Simulation summary

isolated neutral Cl–Rb atom pair, lowest-energy state found, μ > 0 for Rb(δ+) polarity / scalar-relativistic r²SCAN / dipole moment (1.1 Å apart): 0.55 D / dipole moment (1.2 Å apart): 0.55 D / dipole moment (1.3 Å apart): 0.74 D / dipole moment (1.4 Å apart): -1.13 D / dipole moment (1.5 Å apart): -0.11 D / dipole moment (1.6 Å apart): 0.79 D
the reaction CH3CO* → CH3* + CO* on Ir(111) / harmonic transition-state theory on r²SCAN+rVV10//rev-vdW-DF2 (remark: the same calculation in rev-vdW-DF2 missed its lab check on barriers) / log10 of the forward rate constant in s⁻¹ (200 °C): -0.7 / log10 of the forward rate constant in s⁻¹ (300 °C): 1.7 / log10 of the forward rate constant in s⁻¹ (400 °C): 3.4 / log10 of the backward rate constant in s⁻¹ (300 °C, per site at unit coverages): -4.7
reaction Ru(CH2CHCHCH2)(CO)3* + O* → Ru(CH2CHCHCH2)(CO)2* + CO2* on the Ru(0001) surface / RPBE//rev-vdW-DF2 (remark: the saddle is only one stage's, and another may be higher; DFT didn't follow the whole path) / activation barrier from the separately adsorbed reactants: 2.04 eV
thermal ALD of CoAl on Al/Co-terminated CoAl(110) from Co(Me-amd)2, then Al(CH3)2Cl, then H2, doses: 10 Pa for 2 s then 100 Pa for 10 s then 100 Pa for 10 s, with 5 s purges, Me-amd: N,N'-dimethylacetamidinate / a mean-field microkinetic model on RPBE//rev-vdW-DF2 (worse than guessing on published processes) (remark: this model missed its lab check; the model has no sink for the precursor's carbon, so any that stays limits growth; no growth of CoAl, with solid AlN favoured; that may be false, as this functional puts deposition too far uphill; not yet steady) / net Al growth per cycle (100 °C): 0.00 atoms/nm² / net Co growth per cycle (100 °C): 0.026 atoms/nm²
the transition state of the gas-phase abstraction CuI + H → Cu + HI, doublet path / ωB97X-D3(BJ) / Cu-I distance (breaking bond): 3.24 Å / Cu-I Mayer bond order (breaking bond): 0.23 / H-I distance (forming bond): 1.70 Å / H-I Mayer bond order (forming bond): 0.74
hydrogenated amorphous silicon carbide (SiC:H) with 42% H (modelled as Si40C44H60), one Xe atom, at one cell's bottleneck, in a ring of 10 Si and 10 C atoms, centred 1.31 Å from the nearest atom of the undisturbed glass, closest contact Xe to H 2.27 Å, at the transition state / r²SCAN+rVV10 (remark: the glass is a bond-switching model) / Bader charge of Xe: 0.05 e / largest displacement of an atom of the glass: 1.82 Å / strain energy of the glass: 2.35 eV
Te adatom on a freestanding GaTe monolayer / DFT-HSE06 (remark: a charge is only barely stable; such values missed their lab check) / transition level above valence band (+1/0): 0.06 eV / transition level below conduction band (+1/0): 2.11 eV / transition level relative to the vacuum level (+1/0): -5.67 eV
ligand-loss step Ir(cyclo[CCHCHCHCH])(ad) → cyclo[CCHCHCHCH](ad) + Ir(ad) on the Al/Ir-terminated (110) facet of IrAl / harmonic transition-state theory on r²SCAN+rVV10//rev-vdW-DF2 (remark: the same calculation in rev-vdW-DF2 missed its lab check on barriers) / log10 of the forward rate constant in s⁻¹ (200 °C): -2.5 / log10 of the forward rate constant in s⁻¹ (300 °C): 0.3 / log10 of the forward rate constant in s⁻¹ (400 °C): 2.2 / log10 of the backward rate constant in s⁻¹ (300 °C, per site at unit coverages): 11.8